{"compound": "decomposition of chemisorbed or physisorbed SiI4 to surface-bound SiI3 and I on Co/Si-terminated CoSi2(110)", "method": "rev-vdW-DF2", "Si-I separation at the saddle point for the dissociating bond [Å]": 2.83, "abs(ν_imag) at the TS, rigid slab [cm-1]": 28, "net QTAIM charge on the adsorbate in the transition state [e]": -0.27, "ΔE_ZPE‡ for the forward reaction [eV]": -0.01}